DFT results

## C11b tungsten disilicide, (001) surface plane, film thickness 11.8 Å
PBE results
mean distance to the nearest neighbour: 2.574 Å
distance between the film's outermost nuclei: 10.35 Å
shortest distance between two atoms: 2.547 Å

## Fe3Ni4 (space group C2/m), (001) surface, 5.8 Å film
PBE results
mean distance to the nearest neighbour: 2.424 Å
distance between the film's outermost nuclei: 4.728 Å
shortest distance between two atoms: 2.413 Å

## BaSrSi4 (space group I-4m2), (100) surface, 6.7 Å film
PBEsol results
mean distance to the nearest neighbour: 2.617 Å
distance between the film's outermost nuclei: 4.639 Å
shortest distance between two atoms: 2.323 Å

## ordered In0.5Ga0.5S0.5Se0.5 (space group R3m, #160), 2D form, 1-layer slab
PBE+D3(BJ) results
mean distance to the nearest neighbour: 2.508 Å
height between the outermost atoms: 5.024 Å
lattice constant a: 3.817 Å

## cobalt (space group Fm-3m, #225), (111) surface plane, film thickness 10.2 Å
PBE results
mean distance to the nearest neighbour: 2.458 Å
distance between the film's outermost nuclei: 8.075 Å
shortest distance between two atoms: 2.448 Å

## tantalum phosphide (space group I4_1md, #109), (110) surface plane, film thickness 8.2 Å
PBEsol results
mean distance to the nearest neighbour: 2.463 Å
distance between the film's outermost nuclei: 7.278 Å
shortest distance between two atoms: 2.371 Å

## Pd1 Th1 (space group Pnma, #62), (001) surface plane, film thickness 8.7 Å
r2SCAN results
mean distance to the nearest neighbour: 2.886 Å
distance between the film's outermost nuclei: 7.275 Å
shortest distance between two atoms: 2.846 Å

## platinum, (111)-oriented film, ca. 14 Å thick, outermost platinum exchanged for gold
PBEsol results
mean distance to the nearest neighbour: 2.766 Å
height between the outermost atoms: 11.61 Å
distance from a replaced site to the nearest atom of the rest of the film: 2.882 Å

## silver indium sulfide (space group R-3m, #166), (11-20) surface plane, film thickness 5.7 Å
PBE results
mean distance to the nearest neighbour: 2.540 Å
distance between the film's outermost nuclei: 3.834 Å
shortest distance between two atoms: 2.467 Å

## ordered Ga0.2Al0.8P0.6As0.4 (space group Imm2, #44), (100) surface plane, film thickness 4.0 Å
PBE results
mean distance to the nearest neighbour: 2.333 Å
distance between the film's outermost nuclei: 2.787 Å
shortest distance between two atoms: 2.301 Å

## AuNiPdSn (space group P3m1), (11-20) surface, 6.0 Å film
PBEsol results
mean distance to the nearest neighbour: 2.500 Å
distance between the film's outermost nuclei: 4.483 Å
shortest distance between two atoms: 2.444 Å

## HfTiO4 (space group P21), (001) surface, 5.0 Å film
PBEsol results
mean distance to the nearest neighbour: 1.934 Å
distance between the film's outermost nuclei: 4.373 Å
shortest distance between two atoms: 1.883 Å